Calculated properties

Task: estimate the HSE06@PBE result for CdHgZn2Te4 (Cm) (+0.5% biaxial strain in the (001) plane).
Answer: computed smallest direct gap 1.054 eV

Q: What does HSE06 give for orthorhombic Cs2 S2 Se1 (Cmc21, #36)?
A: The computed band gap is 2.23 eV.

Q: What does r²SCAN+rVV10 give for orthorhombic intermetallic Rh2Co3PtAl2 (Pmmm, #47) (remark: doubtful: it includes the strain energy of another functional's geometry)?
A: The formation energy is -0.40 eV/atom.

Task: estimate the HSE06 result for cubic As3 B4 Sb1 (P-43m, #215).
Answer: computed smallest direct gap 1.837 eV

Task: estimate the PET-OMat-S (machine-learned potential) result for trigonal zirconium niobium aluminum carbide (Zr3NbAl2C2) (P3m1, #156) (-1% biaxial strain in the (0001) plane).
Answer: volume 16.4 Å³/atom

Q: What does r²SCAN give for Fe5Ru4Si3 (Imm2)?
A: The volume is 12.2 Å³/atom.

Task: estimate the HSE06 result for monoclinic tantalum telluride (Ta6Te) (C2/c, #15).
Answer: volume 19.5 Å³/atom

Q: What does LDA give for monoclinic S1 Se2 (P21, #4) (at 4 GPa) (remark: doubtful)?
A: The hole mass (harmonic mean over directions) is 0.647 m_e.

Task: estimate the r²SCAN result for tetragonal Ge1 Ni4 Si1 (P4/mmm, #123).
Answer: density of states within about 0.2 eV of the Fermi level 0.366 states/eV per atom

Task: estimate the PET-OMat-S (machine-learned potential) result for rhombohedral As1 Bi1 Ge6 (R3m, #160).
Answer: elastic constant C11 28.07 GPa, elastic constant C12 73.71 GPa, elastic constant C13 33.20 GPa, elastic constant C33 52.12 GPa and elastic constant C44 -84.22 GPa

Task: estimate the PBEsol result for cubic lithium cobalt carbide (LiCo3C) (Pm-3m, #221).
Answer: formation energy 0.03 eV/atom

Task: estimate the r²SCAN result for monoclinic Ge1 Mo1 Si1 Ta1 Ti2 (Pm, #6) (+1.2% shear strain between [001] and [010]).
Answer: mean distance to the nearest neighbour 2.560 Å, shortest distance from Ta to its first shell of neighbours 2.612 Å and longest distance from Ta to its first shell of neighbours 2.713 Å